Computed values

CIn5NP3 [Cm] by PET-OMAD-S (machine-learned potential) => highest phonon frequency at q = 0 for the cell used in the calculation 508.8 cm^-1
Al3BaZn (100) surface [I-4m2], thickness t = 13.4 Å by HSE06 => vacuum work function 3.5 eV
MgN2Ta [I41/amd], N-site O, substituted fraction x = 1/16 by r2SCAN => N(E) within ~0.4 eV of EF 0.169 states/eV per atom
PdNb2Te4Se2 [Cm] by rev-vdW-DF2 => calculated band gap 0.0 eV
CaScSe2 (110) surface [P4/mmm], thickness t = 14.0 Å by PBEsol => N(E) within ~0.2 eV of EF 0.459 states/eV per atom
ClCuI2 [P21/m] by SevenNet-l3i5 (machine-learned potential) => cell volume per atom 33 A^3/atom
Sn5SSe4 [C2/m] by LDA (remark: doubtful: it includes the strain energy of another functional's geometry) => formation energy from the elements -0.5 eV per atom
Hf3SnSe8 [P2/m], neutral O interstitial, 24-atom cell, from the pure elements by rVV10 => defect formation energy -2.0 eV
MgYSc4 [P4/mmm], (101) surface, 9.6 Å film by PBEsol => vacuum work function 3.2 eV
Cd2SnSe3S [Cm] by r2SCAN => electron effective mass m* 0.19 mₑ
plutonium monoantimonide (001) surface [Fm-3m], thickness t = 9.2 Å by r2SCAN => vacuum work function 4.0 eV
γ2-Mn5Al8 [R3m], Co substituting for Mn (next to 6 Al and 6 Mn), 1 in 10 by r2SCAN+rVV10 => N(E) within ~0.4 eV of EF 0.493 states/eV per atom, degree of spin polarisation around EF -25.67 %, total spin moment ms of the cell 26.4 μ_B, highest spin moment of any atom 3.393 μ_B